Simulation summary

When Al$_{3}$NiPt$_{2}$ (space group No. 115) (under 8 GPa) is calculated with LAK, the near-Fermi-level density of states (DOS, window half-width ≈ 0.2 eV) is 0.457 states/eV per atom.

When Lu3InC (space group Pm-3m) (-0.8% biaxial strain in the (110) plane) is calculated with LAK, the near-Fermi-level density of states (DOS, window half-width ≈ 0.2 eV) is 0.095 states/eV per atom.

We ran r2SCAN on V3Ni4 (space group I4/mmm) and found that its near-Fermi-level density of states (DOS, window half-width ≈ 0.2 eV) is 0.785 states/eV per atom.

When Hf$_{2}$N$_{4}$Zr$_{3}$ (space group No. 164) (+3% (0001) biaxial strain) is calculated with r²SCAN-L (remark: doubtful: the average over energy may be far from the value at the Fermi level itself, and can even change the other way), the near-Fermi-level density of states (DOS, window half-width ≈ 0.2 eV) is 0.472 states/eV per atom.

We ran MS-B86bl on CuNiO$_{2}$ (space group No. 98) and found that its near-Fermi-level density of states (DOS, window half-width ≈ 0.2 eV) is 0.624 states/eV per atom.

We ran r2SCAN on rutile tantalum dioxide and found that its near-Fermi-level density of states (DOS, window half-width ≈ 0.2 eV) is 0.356 states/eV per atom.

When AlNiZn$_{2}$ (space group No. 194) is calculated with optB86b-vdW, the near-Fermi-level density of states (DOS, window half-width ≈ 0.2 eV) is 0.259 states/eV per atom.

We ran revTPSS on BiScZr (space group No. 139) and found that its near-Fermi-level density of states (DOS, window half-width ≈ 0.2 eV) is 1.058 states/eV per atom.

We ran HSE06 on Ba2Zn2Sn (space group C2/c) (on the lattice of Ba2Au2Sn) and found that its near-Fermi-level density of states (DOS, window half-width ≈ 0.2 eV) is 0.572 states/eV per atom.

We ran HSE06 on Ag$_{2}$NiW$_{3}$ (space group No. 123) (using the W$_{3}$Ir$_{2}$Ni cell parameters) and found that its near-Fermi-level density of states (DOS, window half-width ≈ 0.2 eV) is 0.764 states/eV per atom, its shear modulus (VRH average) is 81.35 GPa, its aggregate Young's modulus Y (VRH) is 223.9 GPa, its elastic stiffness c11 is 351.9 GPa, its elastic stiffness c12 is 256.4 GPa and its elastic stiffness c13 is 279.8 GPa.

We ran rSCAN on delta′-niobium mononitride (space group No. 194) (pressure: 1.5 GPa, input prototype: NiAs) and found that its near-Fermi-level density of states (DOS, window half-width ≈ 0.2 eV) is 0.286 states/eV per atom and its mean Fermi speed is 4.730 10⁵ m/s.

When AlCuScSe$_{2}$Te$_{2}$ (space group No. 5) is calculated with r2SCAN, the near-Fermi-level density of states (DOS, window half-width ≈ 0.2 eV) is 0.220 states/eV per atom.

When CoTeY$_{3}$ (space group No. 11) (strained +4.5% in shear between [010] and [100]) is calculated with r2SCAN, the near-Fermi-level density of states (DOS, window half-width ≈ 0.2 eV) is 0.642 states/eV per atom, the elastic strain energy is 5.952 meV per atom and the shear stress is 1.604 GPa.

We ran LAK on bcc tantalum metal (+1% (111) biaxial strain) and found that its near-Fermi-level density of states (DOS, window half-width ≈ 0.2 eV) is 1.298 states/eV per atom, its mean Fermi speed is 5.660 10⁵ m/s, its elastic strain energy is 3.878 meV per atom and its average in-plane stress (σ$_{xx}$ + σ$_{yy}$)/2 (tensile > 0) is 3.176 GPa.

We ran PBEsol on InRhU (space group No. 189) and found that its near-Fermi-level density of states (DOS, window half-width ≈ 0.2 eV) is 1.994 states/eV per atom, its DOS spin polarization near E$_{F}$ is 57.11 % and its maximum local spin moment is 1.707 Bohr magnetons.

We ran M06-SX on La$_{3}$N$_{2}$Sn (space group No. 139) and found that its near-Fermi-level density of states (DOS, window half-width ≈ 0.2 eV) is 0.300 states/eV per atom.